Within transition-state theory on rev-vdW-DF2//r²SCAN+rVV10, the reaction Hf(MeCp)2Me(OMe) → C14H19HfO* + H* (by C-H scission; Hf(MeCp)2Me(OMe) = methoxo(methyl)bis(methylcyclopentadienyl)hafnium) at a full inhibitor layer of ethanol (bound by EtOH → C2H5O* + ½ H2; 6.7 per nm²) on W (110), bare (in-plane cell area 1.48 nm², pressure of the gas 10 Pa) (remark: not checked against measurements; a product has no bond to the surface, and might desorb; an unconfirmed saddle; its electronic state is in doubt; the inhibitors move aside, over an unknown barrier; with estimated vibrations) is found to have a log10 of the rate constant of the reverse reaction in s⁻¹ at 250 °C of -1.4. The reaction [C2H2O2]H* + RuO4 → [C2H2O2]ORuO2(OH)* at a full inhibitor layer of acetic acid (bound by AcOH → C2H3O2* + ½ H2; 7.6 per nm²) on Ru (0001), bare (in-plane cell area 1.57 nm², pressure of the gas 10 Pa) was studied in transition-state theory on optB88-vdW//r²SCAN+rVV10 (remark: not checked against measurements; each molecule is taken to wait as the bound ion; from a constrained structure, not a true saddle; with estimated vibrations), where its log10 of the rate constant of the reverse reaction in s⁻¹ at 250 °C equals 1.5.